First-principles data

- Sn2Si4CGe5 in P1, +3% shear strain between [001] and [010]: GFN1-xTB (tight binding) strain energy 2.197 meV per atom, shearing stress 1.068 GPa